r2SCAN on HSE06 geometries gives interstitial Ti in wurtzite GaN in P63mc (charge +3, spin 1/2, about Cs symmetry, nucleus: Ga with 4 N at 1.94 to 2.00 Å, 3.64 Å from the atom with the most spin, mean of 2 alike) a CQ(⁶⁹Ga) of 14.3 MHz and an atomic spin population (Voronoi partitioning) of 0.003 electrons.
r2SCAN on HSE06 geometries gives carbon replacing oxygen in β-Ga₂O₃ in #12 (charge +3, spin 1/2, on the O site with 3 Ga at a mean 1.91 Å, about C1 symmetry, nucleus: Ga with 3 O at 1.81 to 1.86 Å and 1 C at 2.01 Å, 2.01 Å from the atom with the most spin) (remark: this charge is never the stable one) a CQ(⁶⁹Ga) of -34.4 MHz and an atomic spin population (Voronoi partitioning) of 0.013 electrons.